Simulation summary

Task: estimate the r²SCAN result for niobium-doped R3m InGaZnO₄ with a dopant concentration of 3.1×10²¹ cm⁻³ (25% of the zinc sites) (crystalline, separate Ga and Zn layers, periodic dopants (q = 0), undoped r2SCAN cell, w/o SOC) (remark: not checked against measurements; the valence band edge is ill-defined).
Answer: shift on doping of the fourth-lowest level into which the valence band edge splits (majority spin) -0.496 eV, spectral weight of the fourth-lowest level into which the valence band edge splits (majority spin) 31 %, shift on doping of the fifth-lowest level into which the valence band edge splits (majority spin) 5.006 eV and spectral weight of the fifth-lowest level into which the valence band edge splits (majority spin) 14 %

Q: What does HSE06 on r²SCAN geometries give for In₂O₃:Si (Ia-3, 6.25% of In sites, [Si] = 1.9×10²¹ cm⁻³) (neutral impurity under periodic boundary conditions, site surrounded by 6 O, site-symmetry group -3, cell held at the undoped r2SCAN lattice, without spin-orbit coupling) (remark: not checked against measurements; another form is close in energy, and other methods may prefer it)?
A: The shift on doping of the fourth-lowest level into which the valence band edge splits is 0.103 eV and the spectral weight of the fourth-lowest level into which the valence band edge splits is 26 %.